- CoAg3Cu2 (C2/m), (100) surface, 8.2 Å film: PBEsol+DMFT calculated band gap 0.00 eV
- Ta2W2VC5 (I4/mmm): DFT (PBEsol) calculated band gap 0.00 eV
- MgTi<sub>5</sub> (No. 187), (11-20) face, slab thickness = 7.3 Å: hybrid DFT (HSE06) calculated band gap 0.00 eV
- AuGa, (10-10) slab, approximately 10 Å thick: BEEF-vdW calculated band gap 0.00 eV
- MgSnBi2 (I-42d), (110) surface, 7.1 Å film: hybrid DFT (HSE06) calculated band gap 0.47 eV
- In<sub>3</sub>Ni<sub>7</sub> (No. 12), (010) face, slab thickness = 7.6 Å: hybrid DFT (HSE06) calculated band gap 0.00 eV
- MgHg2Zn2Te5 (I-4m2), (100) surface, 6.7 Å film: HSEsol calculated band gap 1.65 eV
- CaMg5Cu2 (Immm), (100) surface, 10.2 Å film: HSE12s calculated band gap 0.00 eV